Simulation summary

Compound  Symmetry  Functional  Result
PdPtIn  C2/m  r²SCAN  average imaginary part of the interband relative permittivity (800–2500 nm) 27
monoclinic CdTl2K2Cl6  C2/m  r2SCAN+rVV10  m*h (15° off [101]) 0.87 m0; effective hole mass parallel to b 1.4 m0; m*h (13° off [10−1]) 2.9 m0
CaAu2In5  Immm  r²SCAN  (ρλ)_max (worst transport axis) 23.9 ×10⁻¹⁶ Ω m²
orthorhombic Ga2AuCs  Cmcm  r²SCAN  hyperbolic bandwidth 0.43 eV; average imaginary part of the interband relative permittivity (800–2500 nm) 26
monoclinic C2H8CaN8O6  C2/c  r2SCAN+rVV10  V/N 9.2 Å³ per atom
rhombohedral Al4PdNiCo2  R-3m  r²SCAN  Bader partial charge averaged over Co sites -1.53 e; Bader partial charge averaged over Ni sites -2.00 e; Bader partial charge averaged over Pd sites -2.46 e; Bader partial charge averaged over Al sites 1.88 e
rhombohedral Rh4TiMg3  R-3m  r²SCAN  imaginary dielectric function ε2 (interband only) at 3 eV 16; imaginary dielectric function ε2 (interband only) at 5 eV 7.4
rhombohedral FeMn3Ti2  R-3m  r²SCAN  stiffness matrix element C11 243 GPa; stiffness matrix element C12 81.4 GPa; stiffness matrix element C13 90.6 GPa; stiffness matrix element C33 296 GPa; stiffness matrix element C44 96.7 GPa; stiffness matrix element C14 10.8 GPa